At the DFT (LDA) level, InGaSeS (P3m1) shows an alloy formation enthalpy from the P-6m2 parent compounds In$_{2}$SeS and Ga$_{2}$SeS of 29.16 meV atom⁻¹.